Calculated properties

Cd$_{3}$Hg$_{3}$Se$_{2}$Te$_{4}$ [C222, orthorhombic] was studied in PBE0 (remark: doubtful: it includes the strain energy of another functional's geometry), where its ΔH$_{mix}$ relative to Hg$_{3}$SeTe$_{2}$ (I$\bar{4}$m2) and Cd$_{3}$SeTe$_{2}$ (I$\bar{4}$m2) equals 3.345 meV per atom.